KLiHfSe3 [Cmcm] | r²SCAN | computed band gap 1.48 eV
LaZnPO [R-3m, #166] | DD-RSH-CAM with spin-orbit coupling | computed band gap 2.19 eV; vs observed: LaZnPO (phase not stated): optical gap 1.7 eV (direct allowed; weak absorption tail below 3 eV, assigned with bulk data and calculations, optical absorption)
ScTiRh5P2 [P4/mmm] | r²SCAN | computed band gap 0.00 eV
α-LiAlO2 | r²SCAN | computed band gap 7.41 eV